Task: estimate the r²SCAN+rVV10 result for the band of the antisymmetric Si-O stretch of O bonded to two Si (the 3rd highest in wavenumber of 3 such; one mode per cell) on amorphous SiO2 slab terminated with 2.1 O-Si(CH3)3 and 2.1 OH per nm² of surface (simulation cell of 1.5 nm²) (remark: not checked against measurements; one small patch, and a learned potential made the glass).
Answer: infrared intensity (per cell, field normal to the surface) 43 km/mol

Q: What does PBEsol give for the band of the umbrella of SiH3 bonded to Sn (one mode per cell) at the reacting site after the step SiH4(g) → SiH3* + H* (at the two atoms of one dimer (bare Si and bare Sn)) on clean Si(001)-2×1 (2.4 nm² cell) (remark: not checked against measurements; the product may have lower forms)?
A: The infrared intensity (per cell, field normal to the surface) is 140 km/mol.

Task: estimate the rev-vdW-DF2 result for the band of the symmetric N-H stretch of hydrogen-bonded NH2 bonded to Al (one mode per cell) at the reacting site after the step N-H* + Hf(NMe2)4 → N-Hf(NMe2)3* + HNMe2 on AlN(10-10) surface with each top-layer Al capped by one NH2 and each top-layer N by one H (simulation cell of 0.9 nm²) (remark: not checked against measurements; the product may have lower forms).
Answer: infrared intensity (per cell, field normal to the surface) 1.9 km/mol

Task: estimate the PBEsol result for the band of the Si-H stretch of SiH bonded to three C (one mode per cell) at the reacting site before the step SiH2(g) + H* → SiH3* (at a surface Si atom at a step's edge; with very narrow terraces) on H-capped, bilayer-stepped (000-1) surface of the 4H polytype of SiC (simulation cell of 2.6 nm²) (remark: not checked against measurements; rough, from few k-points).
Answer: infrared intensity (per cell, summed over both in-plane directions) 250 km/mol

Q: What does rev-vdW-DF2 give for the band of the scissor of NH2 bonded to Si (7 modes per cell) at the reacting site before the step N-H* + MoF6 → N-MoF5* + HF on β-Si3N4(0001) with 6.0 NH2 and 6.0 NH per nm² (1.5 nm² cell) (remark: not checked against measurements)?
A: The infrared intensity (per cell, field normal to the surface) is 200 km/mol.

Q: What does rev-vdW-DF2 give for the band of the bend of OH bonded to Hf and Zn (the lower in wavenumber of 2 such; one mode per cell) at the reacting site after the step O-H* + ZnEt2 → O-ZnEt* + C2H6 on hydroxylated monoclinic HfO2(-111) with terminal and bridging OH densities of 2.3 and 2.3 nm⁻² respectively (simulation cell of 1.3 nm²) (remark: not checked against measurements; the product may have lower forms)?
A: The infrared intensity (per cell, field normal to the surface) is 11 km/mol.

Task: estimate the r²SCAN+rVV10 result for the band of the O-H stretch of OH bonded to Al (5 modes per cell) on hydroxylated α-Al2O3(1-102) surface with 4.1 terminal and 4.1 bridging OH groups per nm² (simulation cell of 1.2 nm²) (remark: not checked against measurements).
Answer: infrared intensity (per cell, field normal to the surface) 80 km/mol

Q: What does rev-vdW-DF2 give for the band of the C-H stretch of CH3 bonded to N (the 5th highest in wavenumber of 5 such; one mode per cell) at the reacting site after the step Hf(NMe2)4 → Hf(NMe2)3* + NMe2* on uncovered (0001) face of ruthenium (simulation cell of 1.0 nm²) (remark: not checked against measurements; the product may have lower forms)?
A: The infrared intensity (per cell, field normal to the surface) is 0.4 km/mol.